DFT results

Formula, Symmetry, System, Theory, Result
cubic TiWTa2, #225, -, rMS-RPBEl, formation energy -0.01 eV/atom
monoclinic Cd2BaCs2Se4, #12, "uniaxial strain ∥ [100]: +3.6%, transverse dimensions constant", DFT-PBEsol, "energy relative to the unstrained cell 5.667 meV/atom; uniaxial stress, positive in tension 1.410 GPa"